Computed values

Compound	Space group	Theory	Magnetic moment [μB/atom]
Ti-Nb-Mn compound TiNbMn2	#123	LDA	0.00